Simulation summary

Fe2CrGe (I4/mmm) by PBE -> magnetic moment 0.00 μB per atom
CsPbAs (P63mc) by r2SCAN+rVV10 -> shear modulus 14 GPa, Young's modulus 34 GPa